1. clean Rh(111) surface, surface Rh atom (bonded to 9 Rh, and to Br of the adsorbate; level with the adsorbate-free surface's top heavy atom; one of 8 alike) beside reacted SiBr4 (split into BrSi (on Rh) and 3 × Br (on Rh)), at a coverage of 1.01/nm²: r2SCAN ΔSCF on r2SCAN+rVV10 geometries (remark: its lab check passed, but had no case like this; other products may be lower) Rh 3d5/2 core-electron binding energy (CEBE) from E_F on a scale anchored to one measured line 306.88 eV, ΔE_B(Rh 3d5/2) relative to the substrate line -0.34 eV, initial-state component of the Rh 3d5/2 binding energy shift with respect to the substrate line -0.41 eV, relaxation contribution to the Rh 3d5/2 chemical shift with respect to the substrate peak 0.07 eV